Computed values

Within r²SCAN+D3(BJ), 4H(a)-TaSe₂ (-3% biaxial strain in the (0001) plane) is found to have a lowest optical-branch frequency at the BZ center (negative for an imaginary mode) of 14.76 1/cm.